Task: estimate the RPBE//rev-vdW-DF2 result for decomposition of adsorbed W(C2H4)Cl4 to adsorbed WCl4 and adsorbed C2H4 on the W(110) surface.
Answer: ETS − EIS, with the adsorbed reactant as initial state 0.53 eV

Q: What does HSE06 ΔSCF on r2SCAN geometries give for substitutional C on the Al site adjacent to substitutional C on the Al site in sapphire (aluminum oxide) (charge -2, atom: O with 3 Al at 1.74 to 1.82 Å, 2.0 Å from the defect) (remark: such values missed their lab check)?
A: The O 1s core-electron binding energy shift (ΔCEBE) relative to the pristine lattice is -2.05 eV.

Task: estimate the r2SCAN+rVV10 result for a free-standing (-111) slab of monoclinic (P21/c) ZrO2 with 5 cation layers (with 4 × (O replaced by 2 F) on each face per 44 Å² cell) (remark: not checked against measurements).
Answer: σ_surf along the 6.76 Å cell vector (tension-positive convention) -0.02 N/m, surface stress ⊥ 6.76 Å cell edge (+ tensile, − compressive) -1.08 N/m and surface shear stress magnitude along the 6.76 Å cell vector 0.54 N/m

Task: estimate the HSE06+rVV10 on r2SCAN+rVV10 geometries result for single Zn atom on freestanding 1T-HfS2 monolayer with two S vacancies at nearest sites on opposite faces (remark: not checked against measurements).
Answer: through-sheet diffusion barrier from where the atom lands 1.02 eV

Q: What does r2SCAN+rVV10 give for an O atom (bonded to H and Si, and to Ru of the surface) of intact adsorbed SiMe3(OH) on bare Ru(0001) slab (coverage 0.99 per nm²)?
A: The O–H bond length is 0.97 angstrom, the O–Si bond length is 1.70 angstrom, the O(adsorbate)-Ru(surface) bond distance is 2.22 angstrom and the height h above the top non-H atom of the adsorbate-free slab is 2.2 angstrom.

Task: estimate the B2GP-PLYP-D3(BJ)//ωB97X-D3(BJ) result for the reaction BF(g) → B(g) + F(g) (remark: not checked against measurements).
Answer: energy required to break the bond at T = 0 K 7.72 eV

Q: What does r2SCAN ΔSCF on r2SCAN+rVV10 geometries give for a surface Co atom (bonded to 9 Co, and to Cl of the adsorbate; level with the adsorbate-free surface's top heavy atom; one of 3 alike) beside the adsorbed product of the step HfCl4 → HfCl3* + Cl* on bare Co(0001) slab (coverage 1.19 per nm²) (remark: its lab check passed, but had no case like this; the product may have lower forms; about the mean of a spin-split line)?
A: The Co 2p3/2 BE shift from the substrate signal is -0.15 eV, the ΔBE_initial(Co 2p3/2) vs. substrate peak is -0.15 eV and the final-state (screening) contribution to the Co 2p3/2 binding energy shift from the substrate line is 0.00 eV.

Q: What does DFT (PBEsol) give for YRhIn (P-62m) (r2SCAN structure)?
A: The ⟨vF⟩ is 3.98 ×10⁵ m/s.